| Crystal | System | Theory | Remark | log10 of the reverse rate constant in s⁻¹ at 300 °C, per site at unit coverages | log10 of the reactive sticking coefficient at 300 °C, neglecting site blocking by the layer |
|---|---|---|---|---|---|
| H–H bond cleavage (H₂* → 2 H*) on Ru(0001) at a Cp precoverage of 2.5 per nm² | supercell area of 1.59 nm² | harmonic transition-state theory on optB88-vdW//rev-vdW-DF2 | the same calculation in rev-vdW-DF2 missed its lab check on clean surfaces' barriers | 4.8 | 0.0 |